Zn₃HgS₂Te₂ (space group Cm), Br substituting for Te (next to 1 Hg and 3 Zn), dopant: Br, 25%
functional: DFT-PBEsol
lattice parameter along the a axis: 13.94 Å
mean dopant-site bond length (CN = 4): 2.763 Å

Mg₂AsH (space group P4/mmm)
functional: DFT-PBEsol
lattice parameter along the a axis: 4.215 Å
c-axis length: 3.620 Å

Al₂InBSb₄ (space group R3m)
functional: DFT (LDA)
lattice parameter along the a axis: 4.217 Å
c-axis length: 41.92 Å

Ge₃Si₃N₈ (space group Pm)
functional: DFT-PBEsol
lattice parameter along the a axis: 7.855 Å
b-axis lattice constant: 3.006 Å
c-axis length: 7.858 Å
angle β between the conventional lattice vectors a and c: 119.6 deg